Calculated properties

compound	symmetry	system	theory	result
SrCs2F4	I4/mmm	-	r²SCAN+rVV10	D_calc 4.36 g cm⁻³; cohesive energy 4.48 eV/atom
SnNiGe	R-3m	-	r²SCAN	D_calc 7.80 g cm⁻³; formation energy with respect to competing phases 86 meV atom⁻¹; cohesive energy 4.02 eV/atom; D(E_F) 0.39 per eV per atom
In8Lu2Cs	P4/mmm	treated as non-magnetic	GGA-PBE	D_calc 6.98 g cm⁻³; cohesive energy 2.74 eV/atom; D(E_F) 0.45 per eV per atom
Na5ICl4	I4/m	-	r²SCAN	D_calc 2.60 g cm⁻³; formation energy with respect to competing phases 33 meV atom⁻¹; cohesive energy 3.13 eV/atom